Simulation summary

| compound | symmetry | case | functional | volume [Å³/atom] |
|---|---|---|---|---|
| trigonal Cd2BaP2 | No. 164 | +0.8% isotropic strain within the (0001) plane | PET-OMat-S (machine-learned potential) | 26.5 |